{"formula": "InGaZnO4 quenched into the amorphous state at 270 K ps⁻¹", "case": "In atom (neighbours O at 2.02, 2.12, 2.12, 2.20 and 2.43 Å; nearest metal In at 3.02 Å; 5.57 Å from the defect) at an O vacancy holding one H (charge 0; as H on metal; the missing O was bonded to 1 In, 1 Ga and 1 Zn; nearest metals Zn at 1.4 Å, Ga at 2.0 Å, In at 3.0 Å, In at 3.2 Å and Ga at 3.3 Å)", "xc": "DFT-r2SCAN", "remark": "a learned potential made the glass; it may ionize in a larger cell; this form is never the stable one in HSE06", "s-like net spin within the atom's PAW radius [electrons]": 0.002, "atomic p spin population (PAW sphere) [electrons]": 0.001, "on-site d spin population (PAW sphere) [electrons]": 0.000}
{"formula": "gaseous GeH2(OMe)⁺", "case": "singlet, cation of: dihydrido(methoxo)germanium", "xc": "ωB97X-D3(BJ)", "Hirshfeld charge of the germanium atom [e]": 0.84, "Hirshfeld charge on each terminal H atom bonded to the central Ge [e]": 0.04, "net Hirshfeld charge on the methoxide ligand [e]": 0.06}
{"formula": "alpha-Si3N4", "case": "N-site C, at the 2a Wyckoff position with 3 Si nearest neighbours, average distance 1.73 Å", "xc": "DFT-HSE06", "remark": "not checked against measurements", "emission linewidth at 300 K for electron capture by the 0 charge state [eV]": 0.72}
{"formula": "amorphous Al2O3 with 7.2 OH/nm²", "case": "bis(cyclopentadienyl)dihydridomolybdenum adsorbed on a full inhibitor layer of aniline (bound by aniline + OH* → C6H6N* + H2O; 4.5 per nm²), less one molecule per cell,, 1.11 nm² supercell", "xc": "transition-state theory on rev-vdW-DF2//r²SCAN+rVV10", "remark": "not checked against measurements; one patch of a glass that a learned potential made; the slab has a lower form; with estimated vibrations", "molecular desorption activation energy from the local Arrhenius slope at 250 °C [eV]": 0.46, "log10 k_des (k_des in s⁻¹) for desorption of the intact molecule at 150 °C": 11.5, "log10 k_des (k_des in s⁻¹) for desorption of the intact molecule at 250 °C": 12.6}
{"formula": "rutile TiO2 with 1 Sc for Ti and 1 F for O in 8 formula units", "case": "lowest arrangement found, stress-free, space group Imm2, the ideal rutile cell's axes a ≤ b, single domain at 0 K and fixed strain", "xc": "DFT (LDA)", "remark": "the same calculation in r2SCAN+rVV10 missed its lab check; undoped rutile TiO2 comes out much too soft", "large-signal permittivity along b over ±1 MV/cm": 93.4, "field-induced polarization at 1 MV/cm along the b axis, for the stiffer field polarity [μC/cm²]": 8.07, "W_st (1 MV/cm, E ∥ b, stiffer sense) [J/cm³]": 3.98, "induced polarization ΔP at E = 1 MV/cm in the more polarizable sense of b [μC/cm²]": 8.29, "energy-storage density W at E = 1 MV/cm (E ∥ b, softer polarity) [J/cm³]": 4.15}
{"formula": "the reactant complex of the gas-phase silylation AlH(CH3)2 + Si2Cl6 → Al(SiCl3)(CH3)2 + SiHCl3", "case": "singlet", "xc": "ωB97M-V//ωB97X-D3(BJ)", "remark": "not checked against measurements", "enthalpy minus the summed enthalpies of the isolated reactants, all at 298 K [kJ/mol]": -28.2}
{"formula": "ZrO2:Ge (Pca2₁, Ge on 6.25% of cation sites)", "case": "coherent with the (111) plane of the polar phase at -1% biaxial strain, in its own most stable orientation, one SQS supercell (Zr30Ge2O64)", "xc": "DFT-PBEsol", "remark": "not checked against measurements", "short lattice constant of the pseudocubic cell [angstrom]": 5.013, "intermediate pseudocubic lattice parameter [angstrom]": 5.031, "longest pseudocubic lattice parameter [angstrom]": 5.267}
{"formula": "reaction SiH2FI(g) + e⁻ → SiH2F(g) + I⁻(g)", "xc": "B2GP-PLYP-D3(BJ)//ωB97X-D3(BJ)", "remark": "not checked against measurements", "reaction threshold energy from thermochemistry at 0 K [eV]": 0.34}
{"formula": "Co at the Cu/SiO2 coincidence phase boundary, (111) plane of Cu against the O-terminated (0001) plane of α-quartz SiO2", "case": "solute coverage 1 atom per 0.66 nm², 4:1 coincidence cell, 0° rotation, SiO2 strained 2.8% and 2.8%", "xc": "RPBE", "remark": "not checked against measurements; an idealized interface, with no sites tried inside the SiO2", "solute binding energy at the most stable site relative to a substitutional site in bulk Cu, negative if bound [eV]": -0.22}
{"formula": "clean Cu(111)", "case": "tetrakis(dimethylamido)hafnium adsorbed on a full inhibitor layer of hexafluoroacetylacetone (enol) (bound by Hhfac → C5HO2F6* + ½ H2; 2.7 per nm²), less one molecule per cell,, 1.48 nm² supercell", "xc": "r²SCAN+rVV10", "remark": "the inhibitors move aside, over an unknown barrier", "d_min(H_molecule–Cu_surface) [angstrom]": 2.16, "height of the precursor Hf atom above the topmost heavy atom of the undisturbed layer [angstrom]": 0.7, "net Bader charge of the adsorbed molecule [e]": 0.19}
{"formula": "SiO2 (amorphous, 4.1 surface F per nm²)", "case": "C atom (in C2H4O; bonded to H, O and C, and to O of the surface) of reacted MeCHO (inserted into a surface Si-O bond), θ = 0.69 nm⁻²", "xc": "r²SCAN on r²SCAN+rVV10 geometries", "remark": "one small patch, and a learned potential made the glass; the surface is metastable, as it has a lower form; other products may be lower", "ground-state QTAIM charge of C [e]": 1.02, "QTAIM charge of C in the presence of the core hole, including the hole's charge [e]": -0.03, "increase in the adsorbate's Bader electron population with the core hole (an overestimate of the charge transfer)": 0.63}
{"formula": "reaction ScOF(g) + e⁻ → ScF(g) + O⁻(g)", "xc": "B2GP-PLYP-D3(BJ)//ωB97X-D3(BJ)", "remark": "not checked against measurements", "reaction threshold energy from thermochemistry at 0 K [eV]": 5.39}